Compound & Space group & Case & Theory & Remark & Result \\
\hline
N₂H₄* → NH₂NH* + H* on ethylbenzene-precovered Ru(0001) (1.3 molecules/nm²) & - & 1.59 nm² cell, PhEt: ethylbenzene & harmonic transition-state theory on RPBE//rev-vdW-DF2 & any barrier to entering the layer is left out & log10(sr) at 300 °C, with sr the reactive sticking coefficient without blocking by the layer -8.7 \\
gas-phase dissociative ionization e⁻ + C6H5I → C6H4I (SMILES Ic1[c]cccc1) + H⁺ + 2 e⁻ & - & parent molecule: iodobenzene & r2SCAN-D4//ωB97X-D3(BJ) & - & thermochemical threshold at 0 K 18.19 eV \\
Ta & Im3̄m & freestanding nanowire (growth direction [100], diameter 1.32 nm), 25 atoms per unit cell & r2SCAN & not checked against measurements; magnetic here, unlike the bulk, perhaps spuriously & formation energy per atom relative to the parent bulk crystal at 0 K 0.928 eV/atom; energy relative to bulk, normalised to the nominal surface area (T = 0 K) 2.71 J m⁻² \\
beryllium- and tungsten-doped TiO₂ anatase (1 Be and 1 W in place of titanium in 8 formula units) & - & lowest-energy configuration found, zero stress, space group P1, axes of the ideal anatase cell with a ≤ b & LDA & not checked against measurements & length of lattice vector a 3.729 Å; lattice parameter b 3.748 Å; unit-cell dimension c 9.484 Å; unit-cell volume per formula unit (V/Z) 33.14 Å³; maximum deviation from 90° of the angles between lattice vectors 0.3 deg \\
Si3N4 & - & recoiling N atom, β-Si3N4 structure, on a threefold axis, bonded to 3 Si, 182-atom cell at 0 K, kicked about 3° off the line of one of its bonds, away from that neighbour, 58° from pointing at a bonded neighbour, 92° from the c axis, on a line that passes 1.2 Å from the N atom 2.5 Å ahead & r2SCAN molecular dynamics & - & greatest distance of the primary recoil atom from its original site for an initial kinetic energy of 11.9 eV 1.78 Å; greatest distance of the primary recoil atom from its original site for an initial kinetic energy of 14.3 eV 2.25 Å; greatest distance of the primary recoil atom from its original site for an initial kinetic energy of 15.7 eV 2.40 Å; greatest distance of the primary recoil atom from its original site for an initial kinetic energy of 17.2 eV 3.18 Å \\
dissociation of adsorbed CHCHNH₂ into adsorbed CHCHNH and H on the Al/Ni-terminated NiAl(110) surface & - & - & rev-vdW-DF2 & not checked against measurements & reaction energy E_rxn, non-interacting separate adsorbates -0.29 eV \\
cyclo[C(CH₂CH₃)(SiCl)CHCHCHCH]* dissociation to (EtCp)* and SiCl* over Ru/Si-terminated RuSi(110) in the CsCl structure & - & - & rev-vdW-DF2 & not checked against measurements & reaction energy E_rxn, non-interacting separate adsorbates 0.12 eV \\
A-type La₂O₃ & - & vacancy on the La sublattice, net magnetization 0 μB (q = -1), 1 μB (q = -2), metastable geometry for q = -2 & HISS + one-dimensional multiphonon theory with HSE06 coupling & a lower electronic state was found; one charge is never the lowest (negative U); the carrier changes its orbital on the way; one vibration describes it poorly; the host also self-traps holes; other routes probably dominate; near or past the s-wave limit, so it only shows fast capture; such values missed their lab check badly, and real capture can be far faster & direct nonradiative multiphonon hole capture cross section at T = 300 K, initial charge state -2 4.9e-15 cm² \\